Calculated properties

r²SCAN+rVV10 on r²SCAN geometries run on an extra Cu atom in silicon-rich hydrogenated amorphous silicon nitride (SiN:H) with 13% H, charge 0, mean over cells' lowest sites (remark: not checked against measurements; the glass is a bond-switching model; the guest binds to a flaw of the glass in some cells) finished: solution energy with bulk copper as the reference state = 1.74 eV, E_sol (ref. free Cu atom) = -2.40 eV
r²SCAN+rVV10 on rescaled r²SCAN geometries run on RuAl (Pm-3m), Cl at a vacancy trap on the Ru sublattice, Cl coordinated by 8 Al and 3 Ru, vacancy formation energy included, Cl referenced to Cl2 gas and removed Ru to elemental Ru (remark: not checked against measurements) finished: heat of solution without zero-point correction = 2.75 eV, impurity solution energy after r2SCAN zero-point correction = 2.76 eV
PBE0-D3(BJ) on r²SCAN+rVV10 geometries run on a-InGaZnO4, one H2 molecule, min.-energy site, 1 cell, d(center–nearest atom) = 2.5 Å in pristine glass, min. contact d(H···O) = 2.20 Å (remark: not checked against measurements; a learned potential made the glass; for the intact gas, which may also react with the glass) finished: incorporation energy E_inc (free-gas reference, negative means bound) = -0.12 eV
PBEsol on rescaled r²SCAN geometries run on RuSi (Pm-3m), B interstitial defect (B_i), B in its ground-state site, adjacent to 2 Si and 4 Ru, alpha-rhombohedral boron as the reference state (remark: not checked against measurements) finished: heat of solution without zero-point correction = 2.69 eV